Calculations on chd* → cyclo[CH2CHCHCHCHCH]* + H* on Ru(0001) with 7.9 CO nm⁻² preadsorbed (1.02 nm² cell, chd: 1,3-cyclohexadiene) with r2SCAN+rVV10//rev-vdW-DF2 (remark: the same calculation in rev-vdW-DF2 missed its lab check on clean surfaces' barriers; any barrier to entering the layer is left out) yield an energy of the activated complex relative to the reactant in the gas phase of -2.07 eV.